We ran RPBE//r2SCAN+rVV10 on H2 adsorbed on a full inhibitor layer of methanesulfonic acid (bound by MeSO3H → CH3SO3* + ½ H2; 5.6 per nm²) on bare TiN(100) surface (1.78 nm² of surface per supercell) (remark: r2SCAN+rVV10 missed its lab check on layers' densities and losses) and found that its molecular E_ads, negative for exothermic adsorption is 0.01 eV.
We ran ωB97M-V//r2SCAN+rVV10 on tricarbonyl(2,3-dimethylbutadiene)ruthenium adsorbed on (0001)-oriented hexagonal La2O3 with a hydroxyl-terminated surface carrying 10.0 OH sites per nm² (1.20 nm² of surface per supercell) (remark: not checked against measurements; the slab has a lower form; the surface has many forms, and lower ones may exist) and found that its molecular E_ads, negative for exothermic adsorption is -0.86 eV.
When HfCl4 adsorbed on a full inhibitor layer of (tert-butyl)(dimethylamino)dimethylsilane (bound by SiMe2(tBu)(NMe2) → SiC8H20N* + ½ H2; 2.0 per nm²), less one molecule per cell, on W(110) (clean surface) (1.48 nm² of surface per supercell) is calculated with rev-vdW-DF2//r2SCAN+rVV10 (remark: not checked against measurements), the molecular E_ads, negative for exothermic adsorption is -3.01 eV.
We ran optB88-vdW//r2SCAN+rVV10 on bis(cyclopentadienyl)dimethylhafnium adsorbed on a full inhibitor layer of acetic acid (bound by AcOH → C2H3O2* + ½ H2; 6.7 per nm²) on bare Cu(111) (1.48 nm² cell) (remark: not checked against measurements) and found that its molecular E_ads, negative for exothermic adsorption is -0.59 eV.